DFT results

DFT-PBE gives MgZn2O3 (Cm) an energy of formation of -1.8 eV/atom.

SevenNet-0 (machine-learned potential) predicts that TiSn3Te8 (R-3m) has a shear modulus (Hill average) of 3.25 GPa, a Young's modulus (Hill average) of 8.92 GPa, an elastic constant C11 of 19.50 GPa, an elastic constant C12 of 10.47 GPa, an elastic constant C13 of 7.52 GPa and an elastic constant C33 of 15.95 GPa.